DFT results

[RPBE] S substituting for Ti at the (011) twin boundary in C54 TiSi2, one solute atom per 1.13 nm², with a the shortest axis and c the longest (remark: not checked against measurements): ΔE_seg for the lowest-energy segregation site, bulk TiSi2 substitutional reference (negative = attractive) = -0.65 eV
[r2SCAN meta-GGA] S substituting for Si at the coincidence interface of C54 TiSi2(001) with Ti-terminated TiN(111), substituting on the most compressed Si site, one solute atom per 1.38 nm², matched at 7:19 surface cells, rotated by 4.2°, TiN strained by -3.1% and -3.6%, with a the shortest axis and c the longest (remark: not checked against measurements; an idealized interface, with no sites tried inside the TiN; may not be fully relaxed; the host has moments that may be an artifact; the interface was relaxed in a higher electronic state): segregation energy relative to a substitutional site in bulk TiSi2 (negative = favorable segregation) = -0.19 eV
[DFT (PBEsol)] Ti substituting for Si at the coincidence interface of C54 TiSi2(001) with Si-terminated 3C-SiC(111), 1 antisite per 0.59 nm², 3:7 surface-cell coincidence, twist 10.7°, SiC strain 1.6% and 1%, axes set so that a < b < c (remark: not checked against measurements; an idealized interface, with no sites tried inside the SiC): ΔE_seg for the lowest-energy segregation site, bulk TiSi2 substitutional reference (negative = attractive) = -2.06 eV
[rev-vdW-DF2] Ti substituting for Si at the coincidence interface of C54 TiSi2(001) with two sheets of graphene, one antisite atom per 0.59 nm², matched at 1:4 surface cells, rotated by 0.1°, graphene strained by -2.8% and -3.4%, with a the shortest axis and c the longest (remark: not checked against measurements; an idealized interface, with no sites tried inside the graphene): ΔE_seg for the lowest-energy segregation site, bulk TiSi2 substitutional reference (negative = attractive) = -1.64 eV
[r2SCAN meta-GGA] Ti substituting for Si at the coincidence interface of C54 TiSi2(001) with Ta-terminated WC-type TaN(0001), substituting on the most open Si site, one antisite atom per 1.38 nm², matched at 7:19 surface cells, rotated by 4.2°, TaN strained by -1.2% and -1.8%, with a the shortest axis and c the longest (remark: not checked against measurements; an idealized interface, with no sites tried inside the TaN; the host has moments that may be an artifact): segregation energy relative to a substitutional site in bulk TiSi2 (negative = favorable segregation) = -0.73 eV